At the DFT-PBEsol level, Co₇Cr in P4/mmm, No. 123 (remark: doubtful) shows a volume of 10.3 Å³/atom.
At the r2SCAN+rVV10 level, MoReS4 in P-6m2 (at 1 GPa) shows a unit cell dimension a of 3.192 angstrom, a c of 12.04 angstrom, a ρ of 6.416 g cm⁻³, an average nearest-neighbour interatomic distance of 2.398 angstrom, a shortest S–neighbor distance in the first coordination shell of 2.387 angstrom and a longest S bond length in the first coordination shell of 2.408 angstrom.
At the DFT-PBEsol level, SrAl6Zn4 in P-6m2 shows a volume of 17.7 Å³/atom.
According to DFT-PBEsol, Zn₃LiKO₄ in Cm, No. 8 (biaxially strained by +1.5% in the (001) plane, cell otherwise fixed) has a directionally averaged hole effective mass (harmonic mean) of 1.033 m0, an E(ε) − E(0) of 3.055 meV/atom and an average in-plane stress (σxx + σyy)/2 (tensile > 0) of 2.890 GPa.